At the harmonic transition-state theory on r2SCAN+rVV10//rev-vdW-DF2 level, the reaction CH3OH* → CH3* + OH* on Mo(321) precovered with 7.2 Cl per nm² (1.11 nm² cell) (remark: the same calculation in rev-vdW-DF2 missed its lab check on clean surfaces' barriers) shows a log10 of the rate constant of the forward reaction in s⁻¹ at 200 °C of 4.7, a log10 of the rate constant of the forward reaction in s⁻¹ at 300 °C of 6.4, a log10 of the rate constant of the forward reaction in s⁻¹ at 400 °C of 7.5 and a common logarithm of the rate constant of the back reaction in s⁻¹ per site, at 300 °C and unit coverages of -9.0. At the harmonic transition-state theory on RPBE//rev-vdW-DF2 level, CH3CH(a) → CH3(a) + CH(a) on the iridium (100) surface shows a log10 of the rate constant of the forward reaction in s⁻¹ at 200 °C of 0.1, a log10 of the rate constant of the forward reaction in s⁻¹ at 300 °C of 2.3, a log10 of the rate constant of the forward reaction in s⁻¹ at 400 °C of 3.9 and a common logarithm of the rate constant of the back reaction in s⁻¹ per site, at 300 °C and unit coverages of -1.5. According to harmonic transition-state theory on rev-vdW-DF2, the reaction Rh(EtCp)(cod)* → Rh(cyclo[CCH2CH2CHCHCH2CH2CH])(EtCp)* + H* on Rh(211) precovered with 11.2 H per nm² (1.78 nm² cell, cod: 1,5-cyclooctadiene) (remark: this method missed its lab check on clean surfaces' barriers; an adsorbate's ring lies on the surface, and has nearly left its metal; the barrier may be too high, as the path starts above the reactants' lowest state; may be too fast, as any rise to the separated fragments isn't counted) has a log10 of the rate constant of the forward reaction in s⁻¹ at 200 °C of 6.4, a log10 of the rate constant of the forward reaction in s⁻¹ at 300 °C of 7.5 and a log10 of the rate constant of the forward reaction in s⁻¹ at 400 °C of 8.3. At the harmonic transition-state theory on RPBE//rev-vdW-DF2 level, the reaction iPr-dad* → CH3CH(CH2)NCHCHNCH(CH3)CH3* + H* on Al-terminated NiAl(100) (iPr-dad: 1,4-diisopropyl-1,4-diazabutadiene) shows a log10 of the rate constant of the forward reaction in s⁻¹ at 200 °C of -0.6, a log10 of the rate constant of the forward reaction in s⁻¹ at 300 °C of 1.7, a log10 of the rate constant of the forward reaction in s⁻¹ at 400 °C of 3.4, a common logarithm of the rate constant of the back reaction in s⁻¹ per site, at 300 °C and unit coverages of -3.3 and a log10 of the reaction probability per incident gas molecule at 300 °C of -0.3. According to harmonic transition-state theory on optB88-vdW//rev-vdW-DF2, the elementary step AlCl3* → AlCl2* + Cl* on RuAl(100) (Al termination) with PF3 pre-adsorbed at 1.9 per nm² (surface cell area 1.07 nm²) (remark: the same calculation in rev-vdW-DF2 missed its lab check on clean surfaces' barriers; may be too fast, as any rise to the separated fragments isn't counted) has a log10 of the rate constant of the forward reaction in s⁻¹ at 200 °C of 7.8, a log10 of the rate constant of the forward reaction in s⁻¹ at 300 °C of 8.7, a log10 of the rate constant of the forward reaction in s⁻¹ at 400 °C of 9.3 and a log10 of the unblocked reaction probability per gas-surface encounter at 300 °C (no blocking by the layer) of 0.0. At the harmonic transition-state theory on optB88-vdW//rev-vdW-DF2 level, the reaction Ru(C6H6)(chd)* → Ru(cyclo[CCHCHCHCHCH])(chd)* + H* on Ru(10-15) precovered with 1.2 chd per nm² (1.69 nm² cell, chd: 1,3-cyclohexadiene) (remark: the same calculation in rev-vdW-DF2 missed its lab check on clean surfaces' barriers; an adsorbate's ring lies on the surface, and has nearly left its metal; may be too fast, as any rise to the separated fragments isn't counted) shows a log10 of the rate constant of the forward reaction in s⁻¹ at 200 °C of 6.4, a log10 of the rate constant of the forward reaction in s⁻¹ at 300 °C of 7.5 and a log10 of the rate constant of the forward reaction in s⁻¹ at 400 °C of 8.4. At the harmonic transition-state theory on optB88-vdW//rev-vdW-DF2 level, H atom transfer from adsorbed AlH(CH3)2 to the Al-terminated Ni2Al3(10-11) surface, leaving Al(CH3)2* (remark: the same calculation in rev-vdW-DF2 missed its lab check on barriers) shows a log10 of the rate constant of the forward reaction in s⁻¹ at 200 °C of 5.6, a log10 of the rate constant of the forward reaction in s⁻¹ at 300 °C of 6.7, a log10 of the rate constant of the forward reaction in s⁻¹ at 400 °C of 7.5, a common logarithm of the rate constant of the back reaction in s⁻¹ per site, at 300 °C and unit coverages of 8.1 and a log10 of the reaction probability per incident gas molecule at 300 °C of 0.0. At the harmonic transition-state theory on rev-vdW-DF2 level, the reaction HfCpNCl2* → HfNCl2* + (Cp)* on Hf/N-terminated HfN(100) (remark: this method missed its lab check on barriers; the saddle is mainly another motion than the bond's breaking) shows a log10 of the rate constant of the forward reaction in s⁻¹ at 200 °C of -4.9, a log10 of the rate constant of the forward reaction in s⁻¹ at 300 °C of -1.6, a log10 of the rate constant of the forward reaction in s⁻¹ at 400 °C of 0.8 and a common logarithm of the rate constant of the back reaction in s⁻¹ per site, at 300 °C and unit coverages of -4.3. According to harmonic transition-state theory on RPBE//rev-vdW-DF2, H transfer from adsorbed CH3CH(CH3)N to the Ni/Si-terminated NiSi(010) surface (unit cell with b < a < c) to give CH3C(CH3)N* and H* has a log10 of the rate constant of the forward reaction in s⁻¹ at 200 °C of 3.0, a log10 of the rate constant of the forward reaction in s⁻¹ at 300 °C of 4.8, a log10 of the rate constant of the forward reaction in s⁻¹ at 400 °C of 6.0 and a common logarithm of the rate constant of the back reaction in s⁻¹ per site, at 300 °C and unit coverages of 3.6. According to harmonic transition-state theory on optB88-vdW//rev-vdW-DF2, the reaction dmap* → CH3N(CH2)CH2CH(CH3)O* + H* on Al/Cu-terminated θ-CuAl2(101) (dmap: 1-dimethylamino-2-propoxide) (remark: the same calculation in rev-vdW-DF2 missed its lab check on barriers) has a log10 of the rate constant of the forward reaction in s⁻¹ at 200 °C of -4.6, a log10 of the rate constant of the forward reaction in s⁻¹ at 300 °C of -1.6 and a log10 of the rate constant of the forward reaction in s⁻¹ at 400 °C of 0.6. According to harmonic transition-state theory on RPBE//rev-vdW-DF2, ZrCl4* + SiI3* → ZrCl3* + SiClI3* over Si-terminated ZrSi2(021), with the axes ordered c < a < b (remark: close to its periodic image, so may depend on the cell's size; only an estimate, as no saddle converged; further bonds break past the saddle) has a log10(k_f/s⁻¹) at 200 °C, per site at unit coverages of 2.6, a log10(k_f/s⁻¹) at 300 °C, per site at unit coverages of 4.4, a log10(k_f/s⁻¹) at 400 °C, per site at unit coverages of 5.7 and a common logarithm of the rate constant of the back reaction in s⁻¹ per site, at 300 °C and unit coverages of 9.8. At the harmonic transition-state theory on rev-vdW-DF2 level, the reaction OH* → H* + O* on Al/Rh-terminated RhAl(110) precovered with 8.9 O per nm² (1.01 nm² cell) (remark: this method missed its lab check on clean surfaces' barriers; the surface itself rearranges; the barrier may be too high, as the path starts above the reactants' lowest state; the layer rearranges into a higher form than its reference, and a lower one may exist; may include a further rebuilding of the surface) shows a log10 of the rate constant of the forward reaction in s⁻¹ at 200 °C of -3.2, a log10 of the rate constant of the forward reaction in s⁻¹ at 300 °C of -0.5 and a log10 of the rate constant of the forward reaction in s⁻¹ at 400 °C of 1.4. According to harmonic transition-state theory on optB88-vdW//rev-vdW-DF2, Al(CH3)3F* dissociation to Al(CH3)3* + F* at the (111) surface of platinum (remark: the same calculation in rev-vdW-DF2 missed its lab check on barriers; a bond is so stretched that an adsorbate may be little more than its pieces) has a log10 of the rate constant of the forward reaction in s⁻¹ at 200 °C of -4.4, a log10 of the rate constant of the forward reaction in s⁻¹ at 300 °C of -1.5 and a log10 of the rate constant of the forward reaction in s⁻¹ at 400 °C of 0.6. At the harmonic transition-state theory on r2SCAN+rVV10//rev-vdW-DF2 level, the elementary step Si2H6* → SiH3SiH2* + H* on NiSi2(111) (Si termination) with PF3 pre-adsorbed at 1.7 per nm² (surface cell area 1.15 nm²) (remark: the same calculation in rev-vdW-DF2 missed its lab check on clean surfaces' barriers) shows a log10 of the rate constant of the forward reaction in s⁻¹ at 200 °C of 6.8, a log10 of the rate constant of the forward reaction in s⁻¹ at 300 °C of 7.7, a log10 of the rate constant of the forward reaction in s⁻¹ at 400 °C of 8.3 and a log10 of the unblocked reaction probability per gas-surface encounter at 300 °C (no blocking by the layer) of -4.2. At the harmonic transition-state theory on rev-vdW-DF2 level, SiI2(CH3)2(a) → SiI2CH3(a) + CH3(a) on the copper (111) surface (remark: this method missed its lab check on barriers; the path may rise further; only an estimate, as no saddle converged; further bonds break past the saddle) shows a log10 of the rate constant of the forward reaction in s⁻¹ at 200 °C of 2.7, a log10 of the rate constant of the forward reaction in s⁻¹ at 300 °C of 4.6, a log10 of the rate constant of the forward reaction in s⁻¹ at 400 °C of 6.0 and a log10 of the reaction probability per incident gas molecule at 300 °C of -6.0. At the harmonic transition-state theory on rev-vdW-DF2 level, AlH(CH3)2* → AlH(CH3)* + CH3* on the Al/Ir-terminated IrAl(110) surface with 3.9 preadsorbed Al atoms/nm² (surface cell area 1.02 nm²) (remark: this method missed its lab check on clean surfaces' barriers; it may split as it lands; the saddle is mainly another motion than the bond's breaking) shows a log10 of the rate constant of the forward reaction in s⁻¹ at 200 °C of 5.6, a log10 of the rate constant of the forward reaction in s⁻¹ at 300 °C of 6.8 and a log10 of the rate constant of the forward reaction in s⁻¹ at 400 °C of 7.6. At the harmonic transition-state theory on RPBE//rev-vdW-DF2 level, the reaction SiH2Cl2* → SiHCl2* + H* on Co/Si-terminated CoSi(100) precovered with 1.9 (Cp) per nm² (1.56 nm² cell) shows a log10 of the rate constant of the forward reaction in s⁻¹ at 200 °C of 10.9, a log10 of the rate constant of the forward reaction in s⁻¹ at 300 °C of 11.3, a log10 of the rate constant of the forward reaction in s⁻¹ at 400 °C of 11.6, a common logarithm of the rate constant of the back reaction in s⁻¹ per site, at 300 °C and unit coverages of 11.1 and a log10 of the unblocked reaction probability per gas-surface encounter at 300 °C (no blocking by the layer) of -0.1. According to harmonic transition-state theory on optB88-vdW//rev-vdW-DF2, TiBr4* dissociation to TiBr3* and Br* on N(CH3)2-precovered (3.7 nm⁻²), Si-terminated C54-TiSi2(111) (surface cell area 1.36 nm²) (remark: the same calculation in rev-vdW-DF2 missed its lab check on clean surfaces' barriers; an adsorbed state may be short-lived; the surface itself rearranges; the layer rearranges into a higher form than its reference, and a lower one may exist; the barrier may be far too high, as the top wasn't joined to the reactant; no saddle, as the path falls straight to the products; may be too fast, as any rise to the separated fragments isn't counted) has a log10 of the rate constant of the forward reaction in s⁻¹ at 200 °C of -1.8, a log10 of the rate constant of the forward reaction in s⁻¹ at 300 °C of 0.5 and a log10 of the rate constant of the forward reaction in s⁻¹ at 400 °C of 2.2. According to harmonic transition-state theory on r2SCAN+rVV10//rev-vdW-DF2, the reaction Al(Me-amd)I2* → AlI2* + Me-amd* on Al/Cu-terminated η2-CuAl(001) (axes b < c < a) (Me-amd: N,N'-dimethylacetamidinate) (remark: the same calculation in rev-vdW-DF2 missed its lab check on barriers) has a log10 of the rate constant of the forward reaction in s⁻¹ at 200 °C of 7.8, a log10 of the rate constant of the forward reaction in s⁻¹ at 300 °C of 8.9, a log10 of the rate constant of the forward reaction in s⁻¹ at 400 °C of 9.6, a common logarithm of the rate constant of the back reaction in s⁻¹ per site, at 300 °C and unit coverages of 9.2 and a log10 of the reaction probability per incident gas molecule at 300 °C of 0.0. At the harmonic transition-state theory on r2SCAN+rVV10//rev-vdW-DF2 level, adsorbed SiH4 reacting with adsorbed Cl to give adsorbed SiH3 plus adsorbed HCl on the Si-terminated (111) surface of CoSi2 precovered with 9.9 Cl per nm² (surface cell area 1.12 nm²) (remark: the same calculation in rev-vdW-DF2 missed its lab check on clean surfaces' barriers; the surface itself rearranges; the layer rearranges into a lower form than its reference; the layer has a lower arrangement that the search missed; the barrier may be too high, as the path starts above the reactants' lowest state; the layer rearranges into a higher form than its reference, and a lower one may exist; may include a further rebuilding of the surface) shows a log10(k_f/s⁻¹) at 200 °C, per site at unit coverages of -24.4, a log10(k_f/s⁻¹) at 300 °C, per site at unit coverages of -18.4 and a log10(k_f/s⁻¹) at 400 °C, per site at unit coverages of -14.1. At the harmonic transition-state theory on rev-vdW-DF2 level, Ta(CH3)3Cl2(ads) → Ta(CH2)(CH3)2Cl2(ads) + H(ads) on Al-terminated Al3Ta(110) at an H precoverage of 17.2 nm⁻² (surface cell area 1.4 nm²) (remark: this method missed its lab check on clean surfaces' barriers; the surface itself rearranges; the layer rearranges into a higher form than its reference, and a lower one may exist; the search may have missed a lower arrangement of the layer; may include a further rebuilding of the surface; a lower path may have been missed; may be too fast, as any rise to the separated fragments isn't counted) shows a log10 of the rate constant of the forward reaction in s⁻¹ at 200 °C of -2.3, a log10 of the rate constant of the forward reaction in s⁻¹ at 300 °C of 0.0, a log10 of the rate constant of the forward reaction in s⁻¹ at 400 °C of 1.7 and a log10 of the unblocked reaction probability per gas-surface encounter at 300 °C (no blocking by the layer) of -13.1. At the harmonic transition-state theory on optB88-vdW//rev-vdW-DF2 level, the reaction CH4* → CH3* + H* on Si-terminated tetragonal WSi2(112) precovered with 4.8 CH3 per nm² (1.24 nm² cell) (remark: the same calculation in rev-vdW-DF2 missed its lab check on clean surfaces' barriers) shows a log10 of the rate constant of the forward reaction in s⁻¹ at 200 °C of -11.8, a log10 of the rate constant of the forward reaction in s⁻¹ at 300 °C of -8.0, a log10 of the rate constant of the forward reaction in s⁻¹ at 400 °C of -5.3, a common logarithm of the rate constant of the back reaction in s⁻¹ per site, at 300 °C and unit coverages of -0.1 and a log10 of the unblocked reaction probability per gas-surface encounter at 300 °C (no blocking by the layer) of -19.6. At the harmonic transition-state theory on rev-vdW-DF2 level, the reaction CHCHC* → CHC* + CH* on Si-terminated HfSi(210) (axes b < c < a) (remark: this method missed its lab check on barriers) shows a log10 of the rate constant of the forward reaction in s⁻¹ at 200 °C of -3.4, a log10 of the rate constant of the forward reaction in s⁻¹ at 300 °C of -0.3, a log10 of the rate constant of the forward reaction in s⁻¹ at 400 °C of 1.8 and a common logarithm of the rate constant of the back reaction in s⁻¹ per site, at 300 °C and unit coverages of 4.6. At the harmonic transition-state theory on RPBE//rev-vdW-DF2 level, the reaction MoF5* + H* → MoF4* + HF* on Si-terminated Mo5Si3(110) (remark: a much lower path may exist) shows a log10(k_f/s⁻¹) at 200 °C, per site at unit coverages of -10.4, a log10(k_f/s⁻¹) at 300 °C, per site at unit coverages of -6.2, a log10(k_f/s⁻¹) at 400 °C, per site at unit coverages of -3.3 and a common logarithm of the rate constant of the back reaction in s⁻¹ per site, at 300 °C and unit coverages of -0.1.